Calculations on Ca3Cu3BiP2 (Cmcm) (no spin) with r²SCANh yield a calculated smallest valence-to-conduction band separation at the same k-point of 1.19 eV and a calculated density of 5.22 g/cm³.